Computed values

We ran DFT-r2SCAN on an O atom (bonded to 1 In, 1 Ga and 2 Zn; 3.96 Å from the defect) at an O vacancy holding one H (charge -1; as H on metal; the missing O was bonded to 3 In and 1 Ga; nearest metals In at 2.1 Å, In at 2.3 Å, Ga at 2.4 Å, In at 2.6 Å and Ga at 3.7 Å) in InGaZnO4 in the amorphous phase (remark: such values missed their lab check; a learned potential made the glass; metals trap two of the electrons, and in HSE06 such forms are almost never as stable as charge +1; the sign means little, as η is near 1) and found that its ¹⁷O quadrupole coupling constant (C_Q) is -2.35 MHz and its asymmetry η_Q of the quadrupole coupling tensor is 0.97.